Calculated properties

Ca4PtZn (C2/c) by r2SCAN meta-GGA => energy of formation -0.46 eV/atom
Na₅VO₄F₂ (Amm2) by r2SCAN meta-GGA => energy of formation -2.52 eV/atom
La2Pd2SiP (P-6m2) by r2SCAN meta-GGA => energy of formation -1.21 eV/atom
MgAg14Sb (Amm2) by r2SCAN meta-GGA => energy of formation -0.01 eV/atom
Hf₄Fe₇Ge₆ (Im-3m) by r2SCAN meta-GGA => energy of formation -0.34 eV/atom
SrCd₂F₆ (P-31m) by r2SCAN meta-GGA => energy of formation -3.00 eV/atom
Na₃In₃VCl₈ (R-3m) by r2SCAN+U+rVV10 => energy of formation -1.49 eV/atom
CsBaVSe4 (P21/m) by r2SCAN+rVV10 => energy of formation -1.50 eV/atom
La₂Ni₁₆Zn (R3m) by r2SCAN meta-GGA => energy of formation -0.15 eV/atom
BiSc₄N₃ (P6₃/mmc) by r2SCAN meta-GGA => energy of formation -1.72 eV/atom
lithium metathiogermanate (Li₂GeS₃) (Cmc2₁) by r2SCAN meta-GGA => energy of formation -1.03 eV/atom
La3EuO4Cl4 (Pmm2) by r2SCAN meta-GGA => energy of formation -3.35 eV/atom